Simulation summary

We ran r2SCAN+rVV10//rev-vdW-DF2 on *SiClI → *SiI + *Cl on t-MoSi$_{2}$(112) (tetragonal phase, Si-terminated) (remark: the same calculation in rev-vdW-DF2 missed its lab check) and found that its forward activation barrier from the adsorbed reactant is 0.37 eV. When hydrogen transfer from adsorbed SiHOCH(CH$_{2}$N(CH$_{3}$)$_{2}$)(CH$_{3}$) to the Ni(111) surface leaving adsorbed SiOCH(CH$_{2}$N(CH$_{3}$)$_{2}$)(CH$_{3}$) is calculated with r2SCAN+rVV10//rev-vdW-DF2 (remark: the same calculation in rev-vdW-DF2 missed its lab check), the forward activation barrier from the adsorbed reactant is 0.07 eV. When the H-elimination step cyclo[C(CH)CHCHCHCH]* → cyclo[C(C)CHCHCHCH]* + H* on an Ru(0001) slab is calculated with r2SCAN+rVV10//rev-vdW-DF2 (remark: the same calculation in rev-vdW-DF2 missed its lab check), the forward activation barrier from the adsorbed reactant is 0.36 eV. When Ta(NH$_{3}$)Cl$_{2}$* decomposition to TaCl$_{2}$* and NH$_{3}$* over the N-terminated (10$\bar{1}$1) facet of epsilon-TaN is calculated with rev-vdW-DF2 (remark: this method missed its lab check; the barrier may be too low, as DFT didn't follow the whole path), the forward activation barrier from the adsorbed reactant is 0.42 eV. We ran rev-vdW-DF2 on CH$_{3}$CH$_{2}$CH$_{2}$* decomposition to CH$_{3}$CHCH$_{2}$* + H* over Mo/N-terminated β-Mo$_{2}$N(001) (remark: this method missed its lab check) and found that its forward activation barrier from the adsorbed reactant is 0.34 eV. We ran rev-vdW-DF2 on the reaction W(CH3C(CH2)(CH3)N)((CH3)3CN)(N(CH3)2)2* → W((CH3)3CN)(N(CH3)2)2* + CH3C(CH2)(CH3)N* on Si-terminated tetragonal WSi2(112) (remark: this method missed its lab check) and found that its forward activation barrier from the adsorbed reactant is 1.47 eV. We ran r2SCAN+rVV10//rev-vdW-DF2 on SiCH3* → CH3* + Si* on the (10-12) face of NbSi2 terminated by Si (remark: the same calculation in rev-vdW-DF2 missed its lab check; the surface itself rearranges) and found that its forward activation barrier from the adsorbed reactant is 1.79 eV. We ran RPBE//rev-vdW-DF2 on the reaction CH2C* → CHC* + H* on Ir(111) precovered with 3.9 I per nm² (1.03 nm² cell) and found that its forward activation barrier from the adsorbed reactant is 1.64 eV, its reverse activation energy relative to the separately adsorbed products is 0.62 eV and its TS energy shift, covered minus clean surface, gas-referenced is 0.63 eV. We ran rev-vdW-DF2 on bond scission in SiH$_{2}$Cl* yielding SiHCl* + H* on Si-terminated HfSi(210) (axes chosen so that b < c < a) (remark: this method missed its lab check) and found that its forward activation barrier from the adsorbed reactant is 0.31 eV. We ran r2SCAN+rVV10//rev-vdW-DF2 on C$_{2}$H$_{6}$_ads → C$_{2}$H$_{5}$_ads + H_ads on silicon-terminated NiSi$_{2}$(111) (remark: the same calculation in rev-vdW-DF2 missed its lab check) and found that its forward activation barrier from the adsorbed reactant is 1.48 eV and its apparent activation barrier, referenced to the gas-phase reactant is 1.27 eV. When the reaction PF3* → PF2* + F* on Mo(110) is calculated with rev-vdW-DF2 (remark: this method missed its lab check), the forward activation barrier from the adsorbed reactant is 0.27 eV and the apparent activation barrier, referenced to the gas-phase reactant is -1.28 eV. We ran r2SCAN+rVV10//rev-vdW-DF2 on the reaction AlH2(Cp)* → AlH2* + (Cp)* on Al-terminated γ-TiAl(110) (remark: the same calculation in rev-vdW-DF2 missed its lab check; a bond is so stretched that an adsorbate may be little more than its pieces; the slab's lower magnetic state isn't used) and found that its forward activation barrier from the adsorbed reactant is 0.82 eV. We ran r2SCAN+rVV10//rev-vdW-DF2 on the reaction cyclo[C(CHC)CHCHCHCH]* → CHCHCHC(CH)CHC* on Rh(111) (remark: the same calculation in rev-vdW-DF2 missed its lab check; the slab's lower magnetic state isn't used) and found that its forward activation barrier from the adsorbed reactant is 1.19 eV. We ran rev-vdW-DF2 on Al(C$_{2}$H$_{5}$)$_{2}$Cl_ads → Al(C$_{2}$H$_{5}$)$_{2}$_ads + Cl_ads on aluminum-terminated Al$_{3}$Ti(110) (remark: this method missed its lab check; only an estimate, as no saddle converged; the top lies below the separated reactants or products) and found that its forward activation barrier from the adsorbed reactant is 0.00 eV and its apparent activation barrier, referenced to the gas-phase reactant is -1.27 eV. We ran RPBE//rev-vdW-DF2 on the reaction TiI3* → TiI2* + I* on Si-terminated C49-TiSi2(021) (axes a < c < b) and found that its forward activation barrier from the adsorbed reactant is 0.18 eV. We ran RPBE//rev-vdW-DF2 on SiI$_{3}$_ads → SiI$_{2}$_ads + I_ads on silicon-terminated Mo$_{3}$Si(110) and found that its forward activation barrier from the adsorbed reactant is 0.18 eV. We ran r2SCAN+rVV10//rev-vdW-DF2 on the reaction Ni(acac)* → Ni* + acac* on Al/Ni-terminated NiAl(110) precovered with 12.8 Al per nm² (0.94 nm² cell, acac: acetylacetonate) (remark: the same calculation in rev-vdW-DF2 missed its lab check on clean surfaces' barriers; an adsorbed state may be short-lived) and found that its forward activation barrier from the adsorbed reactant is 0.11 eV. We ran optB88-vdW//rev-vdW-DF2 on the elementary step cyclo[C(CH$_{2}$CH$_{3}$)(SiH)CHCHCHCH]* → C5H4Et* + SiH* on the NiSi(111) surface terminated by both nickel and silicon (remark: the same calculation in rev-vdW-DF2 missed its lab check; the surface itself rearranges) and found that its forward activation barrier from the adsorbed reactant is 0.57 eV. When the bond-breaking step that turns adsorbed AlCl$_{2}$ into adsorbed AlCl plus chlorine adatom on Al/Sc-terminated Al$_{3}$Sc(111) is calculated with optB88-vdW//rev-vdW-DF2 (remark: the same calculation in rev-vdW-DF2 missed its lab check), the forward activation barrier from the adsorbed reactant is 0.21 eV. We ran rev-vdW-DF2 on the elementary step CHC* → CH* + C* on Mo$_{5}$Si$_{3}$(110) with Si termination (remark: this method missed its lab check; the barrier may be far too high, as the path may not begin at the reactant's lowest pose) and found that its forward activation barrier from the adsorbed reactant is 1.70 eV. When the reaction SiH2F* → SiH2* + F* on Si-terminated PtSi(011) (axes b < a < c) is calculated with r2SCAN+rVV10//rev-vdW-DF2 (remark: the same calculation in rev-vdW-DF2 missed its lab check), the forward activation barrier from the adsorbed reactant is 0.63 eV. We ran rev-vdW-DF2 on the reaction CH3C(CH2)CH2* → CH3C(CH)CH2* + H* on N/Ti-terminated TiN(100) (remark: this method missed its lab check) and found that its forward activation barrier from the adsorbed reactant is 1.99 eV. When the reaction Ir(Me-amd)(CO)2* → Ir(CO)2* + Me-amd* on Al/Ir-terminated IrAl(110) (Me-amd: N,N'-dimethylacetamidinate) is calculated with rev-vdW-DF2 (remark: this method missed its lab check), the forward activation barrier from the adsorbed reactant is 0.19 eV and the apparent activation barrier, referenced to the gas-phase reactant is -2.85 eV. When the reaction Zr(N(CH3)2)* → Zr(CH3NCH2)* + H* on Si-terminated ZrSi2(021) (axes c < a < b) is calculated with r2SCAN+rVV10//rev-vdW-DF2 (remark: the same calculation in rev-vdW-DF2 missed its lab check; the barrier may be too low, as DFT didn't follow the whole path), the forward activation barrier from the adsorbed reactant is 0.99 eV. When the reaction CHCHCHCHC* → CHCHCHC* + CH* on Ru/Si-terminated CsCl-type RuSi(110) is calculated with RPBE//rev-vdW-DF2 (remark: the surface itself rearranges), the forward activation barrier from the adsorbed reactant is 1.35 eV. When the reaction CCCH2CH(O)O* → CCCH2CHO* + O* on W(110) is calculated with optB88-vdW//rev-vdW-DF2 (remark: the same calculation in rev-vdW-DF2 missed its lab check), the forward activation barrier from the adsorbed reactant is 0.50 eV. We ran rev-vdW-DF2 on the reaction SiH3I* → SiH2I* + H* on Co/Si-terminated CoSi(100) (remark: this method missed its lab check; it probably has a faster way to split) and found that its forward activation barrier from the adsorbed reactant is 0.30 eV and its apparent activation barrier, referenced to the gas-phase reactant is -1.74 eV. We ran RPBE//rev-vdW-DF2 on the Al(C$_{2}$H$_{5}$)$_{2}$* fragmentation step giving Al(C$_{2}$H$_{5}$)* + C$_{2}$H$_{5}$* on a CoAl(110) slab with an Al/Co mixed termination and found that its forward activation barrier from the adsorbed reactant is 0.03 eV. We ran RPBE//rev-vdW-DF2 on the reaction Al(CH3CH(CH2)CH3)(Me-amd)* → Al(Me-amd)* + CH3CH(CH2)CH3* on Al-terminated θ-CuAl2(001) (Me-amd: N,N'-dimethylacetamidinate) and found that its forward activation barrier from the adsorbed reactant is 0.79 eV. We ran RPBE//rev-vdW-DF2 on the surface step Co(PF$_{3}$)(ads) → Co(ads) + PF$_{3}$(ads) on CoSi$_{2}$(111) with Si termination (remark: the barrier may be too low, as DFT didn't follow the whole path) and found that its forward activation barrier from the adsorbed reactant is 1.74 eV. When the bond-breaking step that turns adsorbed Hf(NH$_{2}$)Cl$_{3}$ into adsorbed Hf(NH$_{2}$)Cl$_{2}$ plus chlorine adatom on Hf/N-terminated HfN(100) is calculated with optB88-vdW//rev-vdW-DF2 (remark: the same calculation in rev-vdW-DF2 missed its lab check; the program warned about an electronic state), the forward activation barrier from the adsorbed reactant is 1.14 eV. When the reaction cyclo[CH2CH2CH2CH2CH2CH2]* → cyclo[CH2CH2CH2CH2CH2CH]* + H* on Cu(111) is calculated with optB88-vdW//rev-vdW-DF2 (remark: the same calculation in rev-vdW-DF2 missed its lab check), the forward activation barrier from the adsorbed reactant is 1.53 eV and the apparent activation barrier, referenced to the gas-phase reactant is 0.92 eV.